DFT results

[r2SCAN+U] tetragonal CrMoO4 (space group I41md, No. 109): formation energy = -2.16 eV/atom
[r2SCAN+U] monoclinic Ni2P2O7 (space group C2/m, No. 12): bulk modulus = 150 GPa
[r2SCAN+U+rVV10] monoclinic CrRuSbO7 (space group Pc, No. 7): largest atomic moment = 2.28 μB, magnetisation = 0.28 T, size of the spin polarisation at Fermi level = 68 %, lead of parallel spins over the best other order = -24 meV per magnetic atom
[r2SCAN+rVV10] triclinic Cu3Pd(P2O7)2 (space group P-1, No. 2): density = 4.17 g/cm³, energy above competing phases = 4 meV/atom, cohesive energy = 5.03 eV/atom